First-principles data

At the transition-state theory on r2SCAN+rVV10 (no better than guessing on published processes) level, the initial uptake of tris(dimethylamino)silane after the inhibitor aniline (100 Pa; a layer with a one-molecule gap in each cell wherever it stays) on bare Ru(0001) vs. a-SiO2 (4.1 OH/nm²) (at 10 Pa precursor) (remark: this method missed its lab check on sticking probabilities; first steps on ideal surfaces, not a film's selectivity; one patch of a glass that a learned potential made; the slab has a lower form; this approach missed its lab check on selectivity; uptake on Ru(0001) may be too high) shows a log10 of the uptake rate on Ru(0001) over that on SiO2 (150 °C) of 1.7, a log10 of the uptake rate on Ru(0001) over that on SiO2 (250 °C) of 2.8 and a log10 of the uptake rate on Ru(0001) over that on SiO2 (350 °C) of 3.5.